formula & case & method & remark & result \\
\hline
aqueous cleavage of the B-O bond of BF2-OSi(OH)3 (a cluster model of borosilicate glass) by HO2⁻ (keeping its O-O bond) & 3 further explicit waters, etchant at 1 mol/L, associative path & LC-ωPBE-D3(BJ)/SMD//B3LYP-D4 & this method missed its lab check; no saddle was found, so a constrained structure stands in for it & relative Gibbs free energy of TS1 (B-O bond forming and 2 H transfers, 25 °C, separated reactants set to zero) -10.0 kJ/mol; Gibbs energy ΔG of the B–O bond-breaking transition state TS3 at 25 °C referenced to infinitely separated reactants 2.2 kJ/mol \\
the aqueous cleavage of the Si-O bond of Si(OH)F2-OH by water & 3 further explicit waters, in pure water, associative path & LC-ωPBE-D3(BJ)/SMD//B3LYP-D4 & this method missed its lab check; the vibrations don't confirm a saddle & activation free energy from the separated reactants to the first transition state (Si–O bond formation) at 25 °C 30.7 kJ/mol; Gibbs free energy of the fourth transition state (Si-O bond cleavage) relative to the separated reactants at 25 °C 30.4 kJ/mol \\
the aqueous oxidation of the Si-Si bond of Si(OH)-Si at a corner of a ten-atom cage cut from silicon and capped with H, as on a (111) face (a cluster model of silicon) by H2SO5 & 3 further explicit waters, etchant at 1 mol/L, its parts already together, multistep oxidation & r2SCAN-D4/SMD//B3LYP-D4 & this method missed its lab check; in ωB97M-V/SMD it lies below a neighboring minimum, so is no barrier from that side & relative Gibbs free energy of TS1 (Si-O bond forming and 2 H transfers, 25 °C, separated reactants set to zero) 72.2 kJ/mol \\
hydrolysis of the Ge–S bond in the GeS2 cluster model GeH2(OH)-SGeH3 by H2O in aqueous solution & 3 further explicit waters, in pure water, associative path & r2SCAN-D4/SMD//B3LYP-D4 & this method missed its lab check; in ωB97M-V/SMD it lies below a neighboring minimum, so is no barrier from that side & relative Gibbs free energy of TS1 (Ge-O bond forming and 2 H transfers, 25 °C, separated reactants set to zero) 68.2 kJ/mol \\